DFT results

According to LAK on r²SCAN geometries, SiGe (F-43m) with P on 3.7% of the Si sites (8.7×10²⁰ cm⁻³) (ordered alloy, periodic array of neutral dopants, at the undoped r2SCAN lattice, no spin-orbit coupling) (remark: not checked against measurements) has a penetration of the Fermi level into the rigid conduction band of the undoped host filled with as many electrons of 0.252 eV and a rigid-band density of states at the Fermi level of the undoped host at the same electron concentration of 5.5e+21 per eV per cm³. At the LAK on r²SCAN geometries level, As-doped Ge (Fd-3m, 6.8×10²⁰ cm⁻³, 1.56 at.% substitutional As) (periodic dopants in the neutral charge state, undoped r2SCAN lattice vectors, spin-orbit effects omitted, bottom of the conduction band taken at L) (remark: not checked against measurements; the sampled k-points may miss some valleys) shows an E_F − E_CBM of the pure host at equal electron concentration with a homogeneous compensating background charge of 0.374 eV. According to HSE06 on r²SCAN geometries, InGaZnO₄:F (R3m, 2.78% substitution on the O site, [F] = 1.4×10²¹ cm⁻³) (crystal with Ga and Zn in separate layers, periodic array of neutral dopants, site beside 1 Ga and 3 Zn, at the undoped r2SCAN lattice, site symmetry m, no spin-orbit coupling) (remark: not checked against measurements; another form is close in energy, and other methods may prefer it) has a Fermi energy E_F above the conduction-band minimum (CBM) of 1.362 eV. At the HSE06 on r²SCAN geometries level, β-Ga₂O₃ (space group C2/m) doped with 1.6×10²¹ cm⁻³ Zr (4.17% substitution on the Ga sublattice) (periodically repeated neutral dopants, site with 6 O neighbors and point symmetry m, r2SCAN lattice constants of the pristine host, no SOC) (remark: not checked against measurements) shows a Fermi energy E_F above the conduction-band minimum (CBM) of 1.385 eV. At the r²SCAN level, P-doped SnO₂ (P42/mnm, 6.25% of Sn sites substituted, 1.7×10²¹ cm⁻³) (without spin-orbit coupling, periodic arrangement of neutral dopant atoms, undoped bulk r2SCAN cell dimensions) (remark: not checked against measurements) shows a penetration of the Fermi level into the rigid conduction band of the undoped host filled with as many electrons of 1.580 eV and a rigid-band density of states at the Fermi level of the undoped host at the same electron concentration of 2.3e+21 per eV per cm³. According to LAK on r²SCAN geometries, Sb-doped 4H-SiC (P6₃mc, 0.781% of Si sites substituted, 3.8×10²⁰ cm⁻³) (ordered neutral h-site dopants, 4 C neighbors, undoped-host lattice (r2SCAN), site sym. 3m, w/o SOC) (remark: not checked against measurements; another form is close in energy, and other methods may prefer it) has a Fermi energy E_F above the conduction-band minimum (CBM) of 0.205 eV. At the TASK on r²SCAN geometries level, InAs:Si (F-43m, [Si] = 1.1×10²¹ cm⁻³, 6.25% of the In sublattice) (regular array of uncharged dopant atoms, r2SCAN+rVV10-optimized cell of the undoped host, spin-orbit effects omitted) (remark: not checked against measurements) shows a penetration of the Fermi level into the rigid conduction band of the undoped host filled with as many electrons of 1.391 eV and a rigid-band density of states at the Fermi level of the undoped host at the same electron concentration of 5.5e+21 per eV per cm³. According to r²SCAN, heavily molybdenum-doped ZnO (P63mc, 2.78% of the zinc replaced, 1.2×10²¹ dopant atoms/cm³) (periodic dopant array, charge state q = 0, cell fixed to the undoped r2SCAN lattice, local symmetry 3m, no SOC) (remark: not checked against measurements) has a penetration of the Fermi level into the rigid conduction band of the undoped host filled with as many electrons of 1.677 eV and a rigid-band density of states at the Fermi level of the undoped host at the same electron concentration of 3.1e+21 per eV per cm³. According to r²SCAN, 3C-SiC (F-43m) with Te on 0.926% of the Si sites (4.5×10²⁰ cm⁻³) (periodic array of neutral dopants, at the undoped r2SCAN lattice, no spin-orbit coupling) (remark: not checked against measurements) has a Fermi energy E_F above the conduction-band minimum (CBM) of 0.437 eV. According to r²SCAN, InGaZnO₄:Si (R3m, 11.1% substitution on the Ga site, [Si] = 1.4×10²¹ cm⁻³) (periodically doped crystal, Ga and Zn segregated by layer, neutral dopants, cell held at the pristine r2SCAN size and shape, no spin-orbit interaction) (remark: not checked against measurements) has a penetration of the Fermi level into the rigid conduction band of the undoped host filled with as many electrons of 1.338 eV and a rigid-band density of states at the Fermi level of the undoped host at the same electron concentration of 2.1e+21 per eV per cm³. At the LAK on r²SCAN geometries level, InGaZnO₄:Zr (R3m, 25% substitution on the In site, [Zr] = 3.1×10²¹ cm⁻³) (periodically doped crystal, Ga and Zn segregated by layer, neutral dopants, cell held at the pristine r2SCAN size and shape, no spin-orbit interaction) (remark: not checked against measurements) shows a penetration of the Fermi level into the rigid conduction band of the undoped host filled with as many electrons of 1.952 eV and a rigid-band density of states at the Fermi level of the undoped host at the same electron concentration of 3.4e+21 per eV per cm³. At the TASK on r²SCAN geometries level, P-doped 4H-SiC (P6₃mc, 0.781% of Si sites substituted, 3.8×10²⁰ cm⁻³) (neutral dopant in a periodic supercell, quasi-cubic site with 4 C neighbors, undoped r2SCAN lattice parameters, 3m site symmetry, without SOC) (remark: not checked against measurements; another form is close in energy, and other methods may prefer it) shows a Fermi energy E_F above the conduction-band minimum (CBM) of 0.242 eV.